Calculated properties

| compound | space group | theory | remark | ΔH_mix relative to Sc2AlN3 (C2/m) and Y2AlN3 (C2/m) [meV per atom] |
|---|---|---|---|---|
| monoclinic YScAlN3 | Cm, no. 8 | LDA | doubtful: it includes the strain energy of another functional's geometry | 51.52 |